DFT results

## one Cl atom replacing one O atom in amorphous In-Ga-Zn oxide (In:Ga:Zn atomic ratio 2:3:1)
HISS results
remark: a learned potential made the glass; not checked against measurements; a lower hop is often missed; one hop doesn't show how mobile it is; the sites that gave a value needn't be typical
standard deviation over sites of the lowest single-hop barrier for Cl migration, charge +1: 0.49 eV

## F_i defect in amorphous In-Ga-Zn oxide, cation ratio In:Ga:Zn = 1:3:6
HSE06 (relaxed in HSE06) results
remark: a learned potential made the glass; not checked against measurements; a lower hop is often missed; one hop doesn't show how mobile it is
standard deviation over sites of the lowest single-hop barrier for F migration, charge -1: 0.46 eV

## an O vacancy in amorphous In-Sn-Zn oxide (In:Sn:Zn = 4:1:1)
HSE06 results
remark: a learned potential made the glass; not checked against measurements
std. dev. over sites of the lowest single-hop barrier for the vacancy to move, charge +2: 0.35 eV

## oxygen interstitial defect in a-In-Ga-O, In/Ga = 2/1
DD-PBE0 results
remark: a learned potential made the glass; not checked against measurements; it may sooner change its charge at some sites; a lower hop is often missed
standard deviation over sites of the lowest single-hop barrier (charge -2, the spare oxide ion moves on): 0.30 eV

## a-In2O3:Cl_i
HISS results
remark: a learned potential made the glass; not checked against measurements; a lower hop is often missed; one hop doesn't show how mobile it is
standard deviation over sites of the lowest single-hop barrier for Cl migration, charge -1: 0.60 eV

## interstitial oxygen in low-density amorphous InGaZnO4 (4.75 g/cm³)
HSE06 (relaxed in HSE06) results
remark: a learned potential made the glass; not checked against measurements; a lower hop is often missed
standard deviation over sites of the lowest single-hop barrier (charge -2, the spare oxide ion moves on): 0.26 eV

## an O vacancy in amorphous In-W oxide (In:W = 5:1)
r2SCAN results
remark: a learned potential made the glass; not checked against measurements
std. dev. over sites of the lowest single-hop barrier for the vacancy to move, charge +2: 0.39 eV